TaPd5Zn4 (P4/mmm) by GGA-PBEsol (remark: without LO-TO splitting) → highest phonon wavenumber at q = 0 (without LO–TO splitting) 216 1/cm
Ba5Ga5Sn (P-6m2), Si(Ga) (3-fold site), site fraction 1/20 by r2SCAN meta-GGA → lattice parameter a 5.995 Å, cell parameter along the c axis 10.98 Å, average distance from the dopant site to its 3 nearest neighbors 2.618 Å, volume change per atom -0.313 %
V3W2Mo3 (Immm) by r2SCAN meta-GGA → ΔH_f -0.12 eV atom⁻¹
Ta7VC8 (P-1), neutral v(C) (site 3 of 4), 32-atom cell, μ_i = μ_i(pure element) by HSE06 hybrid DFT (remark: doubtful: it includes the strain energy of another functional's geometry) → formation energy 0.48 eV
Hf2Ni (I4/mcm), (101) surface, 10.0 Å film by MS2 → computed E_g 0.00 eV [experiment: bulk Hf2Ni (C16, I4/mcm): band gap = 0 eV (a metal, no gap)]
Ga2V2O7(110) surface (C2/m), 14.6 Å thick layer by GGA-PBEsol → work function Φ 4.53 eV
Ti2N2O (Cmc21) by DFT-LDA → bulk modulus B_0 92 GPa
Hg3SeTe2(010) surface (Imm2), 6.8 Å thick layer by GGA-PBEsol → specific surface energy 0.20 J/m^2
filled β-Mn-type Mo3Pt2N, Cr(Mo), site fraction 1/12 by r2SCAN meta-GGA → computed energy gap between occupied and unoccupied states 0.000 eV
Sr2NH (strontium nitride hydride) (R-3m) by r2SCAN meta-GGA → cell volume per atom 19.8 Å³/atom
Y4N2STe2 (C2/m), neutral V(Te), 27-atom cell, μ_i = μ_i(pure element) by HSE06 hybrid DFT (remark: doubtful: it includes the strain energy of another functional's geometry) → formation energy 3.70 eV
Cu2InSe2S (Cc) by HSE12s → computed E_g 0.00 eV
InBi3Te4(100) surface (I4/mmm), 16.0 Å thick layer by r2SCAN+D4 → specific surface energy 0.31 J/m^2
CuInSbS4 (Imma) by r2SCAN meta-GGA → ΔH_f -0.47 eV atom⁻¹
orthorhombic CaZrO3 (Pnma), Sr substituting for Zr, 1 in 8 by HSE06 hybrid DFT → computed widest gap in the density of states around E_F 3.226 eV, computed energy gap between occupied and unoccupied states 2.215 eV, net μ_spin per cell 2 μ_B, largest local spin magnetic moment μ_spin 0.625 μ_B
InSnSb (R3m) by r2SCAN+SOC → ΔH_f 0.01 eV atom⁻¹